{"formula": "the transition state of the gas-phase addition RuOF4 + HBr → Ru(OH)BrF4", "case": "singlet path", "xc": "ωB97X-D3(BJ)", "remark": "spin-contaminated", "length of the breaking H–Br bond [angstrom]": 1.73, "bond order (Mayer) of the H–Br bond undergoing cleavage": 0.46, "r(Ru–Br) for the bond being formed [angstrom]": 2.61, "Mayer bond order between the bond-forming Ru and Br atoms": 0.80, "r(H–O) for the bond being formed [angstrom]": 1.18, "Mayer bond order between the bond-forming H and O atoms": 0.46}